First-principles data

[HSE06 hybrid DFT] Cs2PtAs2 [Cmcm]: magnetization M = 0.00 μB/atom
[r2SCAN meta-GGA] ScRhAl5 [P4/mmm]: magnetization M = 0.00 μB/atom